Relaxed structures from a DFT study of a Si dangling bond (backed by two N and one O) near the interface of SiO2 on Si3N4

They can include metastable forms and reference structures, such as a clean host or a free molecule. Learned potentials proposed many of the starting structures, and made any amorphous part.

A reaction's end (H11N81O75Si97, charge +1, net moment 1 μB), relaxed in r2SCAN:
264
Lattice="11.3 0 0 0 11.3 0 0.0291 0.0511 25.4063" pbc="T T T"
O 6.301 10.153 0.128
Si 6.869 8.635 0.235
N 1.761 6.454 0.332
Si 3.218 9.74 0.294
O 10.522 10.609 0.286
O 9.045 5.874 0.364
N 10.717 7.894 0.417
Si 9.659 2.29 0.651
O 4.991 5.934 0.793
N 4.182 8.369 0.811
N 1.678 9.268 0.866
Si 1.188 2.02 1.05
O 11.129 3.018 0.953
Si 6.133 4.822 1.085
N 3.777 11.157 1.08
H 11.219 4.751 1.244
N 8.331 3.129 1.289
Si 3.506 3.837 1.309
Si 5.513 10.928 1.272
Si 9.954 6.711 1.392
N 6.277 1.056 1.602
O 2.58 2.552 1.672
N 5.107 3.529 1.726
N 9.273 0.887 1.784
N 6.628 7.976 1.824
Si 10.628 11.142 1.848
Si 7.788 1.618 2.049
N 11.202 5.483 1.973
Si 1.62 6.191 1.973
N 0.68 0.898 2.197
N 2.731 4.967 2.329
N 7.122 5.305 2.432
Si 5.029 8.428 2.371
Si 1.302 9.217 2.56
Si 5.531 2.164 2.723
Si 8.042 3.913 2.809
N 10.981 9.791 2.829
N 5.212 10.068 2.791
N 9.156 7.14 2.893
Si 3.762 11.029 2.88
Si 7.383 6.947 2.961
H 10.26 9.092 2.965
N 1.452 7.55 3.064
N 7.093 2.558 3.398
Si 10.985 4.6 3.544
H 3.681 6.835 3.468
N 2.386 10.186 3.5
N 4.315 1.275 3.627
N 0.892 3.425 3.733
N 4.406 7.5 3.691
Si 0.711 1.683 3.828
N 9.494 3.85 3.752
Si 2.402 4.24 3.85
H 9.722 1.866 4.096
N 10.463 1.272 4.433
Si 9.653 6.739 4.537
N 11.165 6.014 4.595
N 6.833 7.403 4.587
N 2.42 5.67 4.723
Si 1.361 6.93 4.734
N 1.966 1.14 4.891
N 3.444 3.527 4.991
Si 3.533 1.861 5.109
N 8.438 5.57 5.095
Si 1.898 10.711 5.098
H 7.42 2.454 5.214
Si 5.248 7.224 5.17
Si 9.014 4.035 5.48
N 0.33 10.402 5.66
Si 10.282 0.302 5.777
Si 7.79 6.857 5.932
N 9.283 7.779 5.853
N 8.066 2.713 5.968
Si 3.314 4.993 5.968
N 4.874 5.671 6.016
N 1.851 7.702 6.212
N 3.08 10.14 6.228
N 8.919 10.678 6.271
H 10.798 5.076 6.437
H 5.558 10.68 6.396
N 5.07 8.281 6.563
N 4.179 1.533 6.681
N 10.145 4.343 6.68
Si 3.359 8.526 6.808
Si 9.303 9.088 6.907
Si 4.292 11.128 6.966
N 10.746 0.854 7.299
N 2.276 5.168 7.367
Si 5.795 5.268 7.438
N 7.01 6.551 7.401
Si 0.366 10.64 7.374
Si 7.468 2.483 7.563
N 6.063 3.541 7.647
N 7.704 9.156 7.748
Si 1.824 6.792 7.752
Si 7.986 10.896 7.757
N 6.798 0.865 7.916
Si 6.335 8.135 7.872
N 10.768 9.287 7.949
N 1.639 0.207 8.143
Si 4.674 2.548 8.094
N 0.583 3.16 8.26
Si 10.249 3.795 8.265
N 3.166 7.686 8.326
Si 0.534 1.494 8.41
N 8.931 2.706 8.509
Si 1.955 4.062 8.635
N 4.222 10.836 8.69
N 4.9 5.542 8.849
N 3.264 3.085 8.882
N 0.574 6.948 8.941
Si 5.666 0.366 9.242
N 8.885 11.166 9.193
Si 0.239 8.607 9.31
Si 2.599 10.963 9.439
Si 4.297 7.014 9.454
N 5.619 8.144 9.473
Si 9.407 1.464 9.606
N 10.217 4.852 9.608
H 5.263 4.977 9.61
N 5.099 1.857 9.709
N 1.696 9.544 9.87
N 11.094 1.272 9.972
N 1.708 4.831 10.165
H 9.373 4.822 10.161
Si 0.243 5.738 10.218
N 6.473 10.643 10.297
Si 3.569 2.295 10.426
N 2.418 0.989 10.669
Si 8.057 11.175 10.688
N 10.899 8.688 10.895
Si 5.866 9.14 10.857
N 8.437 1.579 10.994
N 3.859 6.496 11.04
H 8.791 7.052 11.048
Si 0.65 0.863 11.384
Si 2.925 5.02 11.361
Si 1.173 9.213 11.474
N 3.673 3.477 11.715
N 11.162 6.254 11.846
Si 9.967 7.545 11.778
O 7.042 8.742 11.938
N 4.461 9.185 11.914
N 8.709 10.753 12.241
Si 3.762 7.645 12.326
N 0.949 10.679 12.283
N 2.031 8.011 12.405
Si 9.083 1.169 12.508
N 10.785 1.601 12.602
O 2.226 5.41 12.786
O 5.611 4.75 12.929
Si 1.147 6.612 12.946
Si 7.437 9.941 13.014
N 6.089 11.071 13.038
Si 4.538 3.545 13.261
N 9.618 8.168 13.332
Si 4.607 10.258 13.323
H 10.192 8.981 13.535
O 3.26 11.143 13.53
O 5.419 2.25 13.597
O 8.05 1.633 13.695
N 4.655 7.06 13.757
Si 1.7 10.752 13.812
Si 6.012 5.969 13.918
O 7.462 6.758 13.902
Si 6.511 1.149 13.972
Si 0.121 1.897 14.14
O 1.219 3.073 14.175
O 0.833 6.877 14.525
Si 8.417 7.947 14.533
O 0.902 0.563 14.637
O 3.614 3.753 14.623
O 1.524 9.423 14.684
N 7.57 9.447 14.661
N 4.844 9.555 14.904
O 10.273 2.218 15.21
O 6.19 5.164 15.327
Si 4.517 7.925 15.251
Si 2.258 3.288 15.417
O 6.387 0.534 15.485
Si 1.53 8.017 15.466
Si 6.284 10.192 15.643
O 3.05 7.624 15.843
O 9.125 7.772 15.973
O 2.437 1.867 16.238
O 5.64 7.411 16.332
O 1.526 4.352 16.456
Si 6.333 5.977 16.716
Si 10.246 1.999 16.806
O 10.504 5.782 16.823
O 0.81 8.233 16.887
O 8.752 1.548 17.15
Si 9.308 6.784 17.235
O 0.088 0.961 17.261
O 7.828 6.099 17.335
O 6.161 9.955 17.252
Si 1.695 0.895 17.364
Si 0.213 4.661 17.404
O 1.975 10.572 17.477
O 10.585 3.36 17.579
O 5.469 5.148 17.762
Si 1.216 9.255 18.093
O 4.683 2.795 18.36
Si 7.972 1.79 18.534
O 7.278 3.255 18.579
Si 5.834 10.77 18.62
O 6.837 0.702 18.716
O 2.26 1.575 18.729
Si 5.801 3.911 18.73
O 9.679 7.499 18.66
O 11.093 9.713 18.729
O 4.377 0.161 18.757
O 0.602 5.116 18.897
Si 3.828 1.645 19.119
O 2.088 8.398 19.195
Si 9.984 8.843 19.531
O 9.053 1.504 19.699
O 8.565 9.573 19.768
O 6.03 9.836 19.94
O 5.73 4.598 20.189
O 3.84 6.56 20.21
Si 0.739 4.973 20.495
Si 2.506 7.466 20.471
O 3.932 2.114 20.665
O 1.831 3.801 20.728
Si 7.373 9.839 20.848
O 1.321 6.435 20.946
O 10.616 8.742 21.04
Si 4.835 5.602 21.082
Si 8.964 0.989 21.226
O 10.655 4.539 21.295
Si 3.135 3.239 21.499
O 7.67 11.319 21.494
O 10.245 0.072 21.592
O 2.888 8.455 21.715
O 8.945 2.402 22.032
O 3.976 4.547 21.979
O 5.797 6.514 21.992
O 7.277 8.706 22.009
Si 10.838 9.963 22.109
Si 10.033 3.535 22.446
O 1.114 10.269 22.37
O 2.66 2.449 22.808
Si 6.816 7.4 22.865
Si 2.189 9.209 22.945
O 11.262 2.655 23.009
O 8.107 6.495 23.287
O 10.112 9.461 23.469
Si 1.396 2.916 23.658
O 9.334 4.309 23.704
O 1.43 4.601 23.76
O 1.274 8.142 23.778
O 3.666 6.557 24.006
O 3.219 9.827 24.053
Si 8.337 5.359 24.424
N 6.118 7.787 24.39
Si 2.54 5.496 24.553
O 1.494 1.867 24.899
O 6.927 4.783 25.026
Si 4.706 7.176 25.125
Si 9.955 9.297 25.055
O 3.365 4.242 25.171
Si 1.073 7.999 25.363
O 8.451 8.888 25.379

A reaction's end (H11N81O75Si97, charge +1, net moment 1 μB), relaxed in r2SCAN:
264
Lattice="11.3 0 0 0 11.3 0 0.0291 0.0511 25.4063" pbc="T T T"
O 6.31 10.135 0.139
Si 6.879 8.617 0.237
N 1.807 6.469 0.332
Si 3.216 9.727 0.301
O 10.513 10.582 0.307
O 8.996 5.892 0.381
N 10.725 7.861 0.426
Si 9.646 2.238 0.661
O 4.993 5.932 0.8
N 4.194 8.363 0.816
O 11.084 2.949 0.939
N 1.677 9.264 0.871
Si 1.156 2.015 1.05
Si 6.115 4.8 1.07
N 3.776 11.141 1.09
N 8.304 3.074 1.246
Si 3.481 3.824 1.315
Si 5.506 10.902 1.274
Si 10.025 6.609 1.398
N 6.258 1.034 1.601
O 2.555 2.538 1.675
N 5.09 3.51 1.722
N 9.272 0.859 1.833
N 6.644 7.963 1.84
Si 10.633 11.111 1.863
Si 7.772 1.577 2.039
N 11.223 5.513 1.994
Si 1.549 6.135 1.951
N 0.67 0.886 2.219
N 2.731 4.962 2.333
N 7.117 5.266 2.422
Si 5.038 8.409 2.371
Si 1.314 9.189 2.567
Si 5.521 2.151 2.716
Si 8.042 3.869 2.744
N 5.212 10.048 2.803
Si 7.411 6.904 2.931
N 9.162 7.072 2.926
H 10.275 9.046 2.924
N 10.987 9.766 2.853
Si 3.762 11.014 2.884
N 1.497 7.541 3.069
N 7.093 2.535 3.387
Si 10.994 4.627 3.437
H 3.693 6.83 3.466
N 2.386 10.181 3.51
N 4.312 1.262 3.634
N 0.882 3.436 3.747
N 9.481 3.88 3.701
N 4.445 7.464 3.696
Si 0.707 1.702 3.827
Si 2.397 4.244 3.845
H 9.69 1.541 3.861
N 10.46 1.321 4.471
N 11.191 5.996 4.649
Si 9.704 6.743 4.558
N 6.878 7.237 4.607
N 2.446 5.67 4.73
Si 1.378 6.925 4.715
N 1.952 1.143 4.906
N 3.438 3.517 4.994
Si 3.526 1.855 5.105
Si 1.895 10.711 5.093
H 7.399 2.392 5.195
Si 5.263 7.158 5.174
N 8.554 5.52 5.286
Si 9.051 3.893 5.397
N 0.332 10.395 5.674
Si 10.288 0.3 5.775
N 9.283 7.787 5.87
N 8.046 2.655 5.951
Si 3.315 4.975 5.967
N 4.879 5.643 6.046
Si 7.826 6.84 5.999
N 1.868 7.707 6.202
N 3.085 10.144 6.232
H 10.927 4.894 6.277
N 8.92 10.683 6.276
H 5.56 10.666 6.43
N 5.093 8.26 6.542
N 10.214 4.238 6.598
N 4.18 1.531 6.684
Si 3.373 8.524 6.783
Si 9.311 9.1 6.919
Si 4.288 11.13 6.975
N 10.748 0.863 7.294
N 2.274 5.174 7.368
N 7.012 6.548 7.445
Si 0.374 10.646 7.377
Si 5.795 5.26 7.467
Si 7.453 2.475 7.555
N 6.062 3.536 7.656
Si 1.834 6.806 7.735
N 7.708 9.16 7.76
Si 7.984 10.902 7.761
N 6.794 0.866 7.925
Si 6.336 8.14 7.881
N 10.768 9.302 7.961
Si 4.661 2.545 8.092
N 1.638 0.222 8.152
N 0.558 3.185 8.244
Si 10.229 3.813 8.256
N 3.184 7.691 8.312
Si 0.528 1.503 8.403
N 8.918 2.729 8.498
Si 1.953 4.08 8.634
N 4.217 10.843 8.702
N 3.243 3.079 8.878
N 4.897 5.536 8.874
N 0.593 6.966 8.937
N 8.887 11.187 9.194
Si 5.659 0.373 9.251
Si 0.246 8.619 9.312
Si 2.598 10.974 9.447
Si 4.295 7.02 9.457
N 5.616 8.152 9.478
Si 9.401 1.487 9.605
N 10.195 4.908 9.557
H 5.26 4.981 9.643
N 5.088 1.865 9.712
N 1.698 9.553 9.874
N 11.094 1.313 9.969
H 9.339 4.906 10.094
N 1.686 4.826 10.167
Si 0.239 5.763 10.203
N 6.475 10.651 10.298
Si 3.561 2.304 10.431
N 2.411 1 10.678
Si 8.056 11.19 10.69
N 10.898 8.7 10.892
Si 5.863 9.15 10.863
N 8.434 1.597 10.993
N 3.839 6.506 11.039
H 8.784 7.071 11.039
Si 0.646 0.88 11.388
Si 2.91 5.028 11.363
Si 1.169 9.225 11.478
N 3.664 3.489 11.713
N 11.151 6.264 11.833
Si 9.959 7.56 11.773
O 7.042 8.755 11.939
N 4.456 9.193 11.915
N 8.704 10.77 12.242
Si 3.753 7.654 12.328
N 0.94 10.692 12.281
N 2.022 8.02 12.406
Si 9.077 1.187 12.51
N 10.78 1.617 12.601
O 2.207 5.417 12.784
O 5.605 4.759 12.923
Si 1.133 6.622 12.944
Si 7.434 9.953 13.018
N 6.084 11.08 13.036
Si 4.532 3.556 13.263
N 9.611 8.179 13.327
Si 4.603 10.264 13.327
H 10.193 8.985 13.538
O 3.252 11.146 13.529
O 5.41 2.258 13.592
O 8.04 1.648 13.693
N 4.649 7.067 13.753
Si 1.691 10.761 13.814
Si 6.009 5.979 13.915
O 7.456 6.77 13.894
Si 6.503 1.158 13.973
Si 0.116 1.909 14.144
O 1.215 3.084 14.176
O 0.817 6.888 14.52
Si 8.413 7.956 14.533
O 0.895 0.573 14.634
O 3.607 3.766 14.621
O 1.508 9.431 14.68
N 7.567 9.457 14.662
N 4.842 9.561 14.905
O 10.265 2.225 15.21
O 6.192 5.172 15.32
Si 4.51 7.931 15.251
Si 2.254 3.297 15.421
O 6.38 0.542 15.484
Si 1.518 8.025 15.466
Si 6.28 10.2 15.649
O 3.04 7.631 15.832
O 9.126 7.777 15.968
O 2.434 1.874 16.234
O 5.632 7.412 16.329
O 1.522 4.361 16.456
Si 6.331 5.979 16.714
Si 10.244 2.006 16.809
O 10.502 5.79 16.824
O 0.805 8.242 16.889
O 8.751 1.551 17.154
Si 9.307 6.793 17.238
O 0.088 0.969 17.257
O 7.826 6.109 17.33
O 6.157 9.96 17.256
Si 1.695 0.901 17.365
Si 0.211 4.67 17.41
O 1.972 10.577 17.473
O 10.583 3.368 17.577
O 5.469 5.142 17.752
Si 1.216 9.262 18.099
O 4.687 2.794 18.359
Si 7.975 1.791 18.542
O 7.282 3.257 18.582
Si 5.834 10.773 18.63
O 6.837 0.705 18.715
O 2.263 1.581 18.726
Si 5.803 3.912 18.731
O 9.677 7.511 18.658
O 11.092 9.72 18.732
O 4.376 0.162 18.761
O 0.602 5.123 18.899
Si 3.83 1.648 19.123
O 2.091 8.405 19.193
Si 9.984 8.851 19.539
O 9.057 1.499 19.701
O 8.564 9.578 19.775
O 6.033 9.839 19.947
O 5.734 4.609 20.182
O 3.841 6.565 20.206
Si 0.741 4.98 20.5
Si 2.509 7.473 20.473
O 3.933 2.119 20.665
O 1.836 3.809 20.725
O 1.322 6.444 20.943
Si 7.375 9.844 20.86
O 10.619 8.746 21.044
Si 4.837 5.609 21.081
Si 8.97 0.993 21.235
O 10.655 4.553 21.292
Si 3.136 3.244 21.504
O 7.67 11.327 21.499
O 10.244 0.07 21.607
O 2.892 8.461 21.715
O 8.954 2.411 22.029
O 3.983 4.549 21.974
O 5.799 6.526 21.982
O 7.281 8.71 22.02
Si 10.843 9.962 22.123
Si 10.041 3.548 22.45
O 1.12 10.271 22.373
O 2.665 2.451 22.81
Si 6.819 7.397 22.869
O 11.278 2.666 22.988
Si 2.192 9.208 22.952
O 8.103 6.485 23.284
O 10.126 9.453 23.482
Si 1.402 2.921 23.664
O 9.339 4.314 23.708
O 1.444 4.604 23.747
O 1.276 8.144 23.781
O 3.681 6.542 23.994
O 3.226 9.82 24.06
Si 8.335 5.355 24.433
N 6.12 7.775 24.396
Si 2.543 5.494 24.559
H 9.57 1.771 24.709
O 1.496 1.866 24.9
O 6.916 4.767 25.016
Si 4.703 7.165 25.124
Si 9.965 9.26 25.067
O 3.364 4.234 25.175
Si 1.081 7.985 25.369
O 8.453 8.879 25.368

A reaction's end (H11N81O75Si97, charge +1, net moment 1 μB), relaxed in r2SCAN:
264
Lattice="11.3 0 0 0 11.3 0 0.0291 0.0511 25.4063" pbc="T T T"
O 6.323 10.171 0.126
Si 6.866 8.639 0.223
N 1.802 6.487 0.338
Si 3.2 9.767 0.295
O 8.991 5.915 0.372
N 10.72 7.877 0.419
O 10.461 10.599 0.35
H 7.779 3.44 0.472
Si 9.744 2.189 0.666
O 4.953 5.988 0.786
N 4.185 8.412 0.805
N 1.667 9.289 0.873
O 11.142 2.961 0.96
Si 1.207 1.991 1.062
Si 6.057 4.889 1.123
N 3.776 11.178 1.08
N 8.358 3.092 1.243
Si 3.471 3.84 1.316
Si 5.505 10.931 1.258
Si 10.019 6.635 1.405
N 6.271 1.073 1.583
O 2.601 2.521 1.674
N 5.091 3.554 1.73
N 6.629 7.98 1.814
N 9.296 0.907 1.862
Si 10.648 11.113 1.91
N 11.206 5.514 1.988
Si 1.531 6.141 1.957
Si 7.778 1.563 2.089
N 0.698 0.873 2.219
N 2.707 4.959 2.329
N 7.11 5.306 2.425
Si 5.034 8.441 2.368
Si 1.325 9.192 2.578
Si 5.513 2.182 2.712
N 5.227 10.084 2.781
Si 8.029 3.947 2.866
N 9.16 7.124 2.893
N 10.997 9.76 2.871
Si 3.77 11.036 2.883
Si 7.407 6.97 2.954
H 10.286 9.042 2.965
N 1.49 7.542 3.074
N 7.097 2.567 3.372
Si 10.999 4.618 3.443
H 3.598 6.958 3.483
N 2.406 10.185 3.506
N 4.33 1.282 3.628
N 0.89 3.422 3.737
N 9.508 3.825 3.71
N 4.422 7.504 3.682
Si 0.726 1.692 3.845
Si 2.396 4.244 3.855
H 9.748 1.883 4.128
N 10.477 1.263 4.442
Si 9.671 6.719 4.532
N 11.171 5.988 4.627
N 6.839 7.382 4.578
N 2.434 5.671 4.731
Si 1.355 6.918 4.732
N 1.982 1.135 4.9
N 3.451 3.525 4.989
Si 3.543 1.864 5.118
N 8.44 5.533 5.077
Si 1.914 10.706 5.104
H 7.414 2.446 5.23
Si 5.252 7.211 5.163
Si 9.047 4.01 5.466
N 0.346 10.395 5.665
Si 10.297 0.288 5.783
Si 7.798 6.825 5.92
N 9.281 7.753 5.853
N 8.083 2.695 5.96
Si 3.322 4.988 5.968
N 4.887 5.659 6.014
N 1.86 7.695 6.216
N 3.095 10.132 6.232
N 8.932 10.661 6.27
H 10.854 5.013 6.387
H 5.572 10.67 6.402
N 5.08 8.268 6.559
N 4.196 1.526 6.683
N 10.178 4.309 6.661
Si 3.369 8.514 6.807
Si 9.31 9.065 6.904
Si 4.305 11.12 6.969
N 10.755 0.841 7.306
N 2.291 5.161 7.372
Si 5.807 5.257 7.436
N 7.022 6.536 7.395
Si 0.377 10.625 7.38
Si 7.486 2.472 7.562
N 6.081 3.53 7.644
N 7.715 9.143 7.75
Si 1.835 6.785 7.752
Si 8 10.882 7.758
N 6.815 0.856 7.916
Si 6.347 8.121 7.866
N 10.777 9.271 7.947
N 1.651 0.196 8.145
Si 4.69 2.541 8.098
N 0.601 3.148 8.261
Si 10.268 3.784 8.255
N 3.179 7.678 8.328
Si 0.548 1.482 8.412
N 8.947 2.698 8.504
Si 1.97 4.053 8.637
N 4.235 10.831 8.694
N 4.915 5.532 8.85
N 3.28 3.078 8.885
N 0.589 6.939 8.946
Si 5.68 0.359 9.244
N 8.899 11.155 9.193
Si 0.248 8.596 9.311
Si 2.61 10.954 9.442
Si 4.309 7.004 9.453
N 5.633 8.132 9.471
Si 9.421 1.454 9.602
N 10.23 4.845 9.596
H 5.282 4.969 9.611
N 5.115 1.85 9.713
N 1.704 9.536 9.873
N 11.106 1.264 9.973
H 9.38 4.817 10.142
N 1.717 4.819 10.168
Si 0.253 5.729 10.217
N 6.487 10.633 10.296
Si 3.583 2.287 10.429
N 2.43 0.981 10.671
Si 8.071 11.166 10.687
N 10.906 8.68 10.896
Si 5.877 9.13 10.854
N 8.448 1.571 10.988
N 3.869 6.488 11.041
H 8.799 7.042 11.05
Si 0.66 0.858 11.385
Si 2.933 5.013 11.362
Si 1.179 9.207 11.475
N 3.68 3.469 11.719
N 11.171 6.245 11.846
Si 9.975 7.536 11.779
O 7.052 8.737 11.939
N 4.471 9.178 11.911
N 8.718 10.749 12.243
Si 3.769 7.639 12.324
N 0.954 10.673 12.284
N 2.039 8.006 12.406
Si 9.091 1.167 12.504
N 10.793 1.599 12.601
O 2.235 5.405 12.788
O 5.613 4.744 12.938
Si 1.155 6.606 12.946
Si 7.444 9.938 13.013
N 6.096 11.068 13.034
Si 4.537 3.539 13.268
N 9.624 8.159 13.334
Si 4.615 10.253 13.317
H 10.197 8.974 13.536
O 3.266 11.137 13.524
O 5.418 2.245 13.604
O 8.053 1.635 13.687
N 4.659 7.057 13.759
Si 1.706 10.75 13.811
Si 6.014 5.966 13.923
O 7.465 6.753 13.906
Si 6.517 1.147 13.967
Si 0.123 1.895 14.142
O 1.206 3.086 14.194
O 0.84 6.873 14.525
Si 8.421 7.944 14.534
O 0.918 0.568 14.634
O 3.61 3.749 14.629
O 1.525 9.423 14.685
N 7.575 9.444 14.66
N 4.849 9.555 14.901
O 10.265 2.197 15.207
O 6.191 5.165 15.336
Si 4.519 7.927 15.251
Si 2.254 3.295 15.429
O 6.397 0.532 15.481
Si 1.533 8.017 15.467
Si 6.289 10.192 15.639
O 3.053 7.628 15.846
O 9.123 7.774 15.978
O 2.431 1.873 16.248
O 5.643 7.416 16.334
O 1.529 4.36 16.474
Si 6.331 5.982 16.721
Si 10.241 1.995 16.803
O 10.502 5.787 16.83
O 0.809 8.235 16.887
O 8.746 1.551 17.157
Si 9.305 6.788 17.242
O 0.08 0.957 17.264
O 7.825 6.102 17.345
O 6.161 9.962 17.251
Si 1.687 0.896 17.369
Si 0.207 4.663 17.412
O 1.969 10.573 17.481
O 10.582 3.36 17.567
O 5.461 5.16 17.768
Si 1.209 9.257 18.095
O 4.669 2.805 18.363
Si 7.965 1.801 18.538
O 7.266 3.264 18.578
Si 5.828 10.78 18.614
O 4.371 0.171 18.749
O 6.832 0.71 18.722
O 2.248 1.576 18.736
Si 5.789 3.919 18.731
O 9.671 7.505 18.669
O 11.086 9.715 18.733
O 0.57 5.114 18.914
Si 3.817 1.651 19.12
O 2.074 8.4 19.2
Si 9.976 8.851 19.537
O 9.043 1.527 19.709
O 8.556 9.586 19.765
O 6.019 9.847 19.936
O 5.718 4.603 20.192
O 3.814 6.552 20.206
Si 0.72 4.978 20.511
Si 2.489 7.469 20.477
O 3.918 2.118 20.667
O 1.813 3.806 20.732
Si 7.363 9.854 20.841
O 1.3 6.443 20.956
Si 4.813 5.602 21.079
O 10.597 8.755 21.053
Si 8.957 1 21.232
O 10.644 4.543 21.329
Si 3.116 3.239 21.502
O 7.662 11.33 21.495
O 10.239 0.085 21.597
O 2.883 8.457 21.718
O 3.964 4.543 21.981
O 5.768 6.531 21.98
O 7.262 8.72 22.002
O 8.934 2.405 22.053
Si 10.837 9.979 22.117
O 1.117 10.282 22.353
Si 10.016 3.542 22.476
O 2.632 2.446 22.803
Si 6.78 7.422 22.851
Si 2.184 9.222 22.944
O 11.233 2.667 23.071
O 8.063 6.502 23.274
O 10.138 9.497 23.495
Si 1.389 2.921 23.682
O 9.279 4.31 23.725
O 1.431 4.603 23.766
O 1.271 8.164 23.783
O 3.656 6.563 23.985
O 3.212 9.848 24.053
Si 8.325 5.409 24.428
N 6.092 7.803 24.38
Si 2.529 5.508 24.564
O 1.518 1.852 24.907
O 6.934 4.745 25.089
Si 4.665 7.221 25.105
Si 9.955 9.276 25.074
O 3.369 4.253 25.175
O 8.439 8.868 25.327
Si 1.077 8.006 25.372
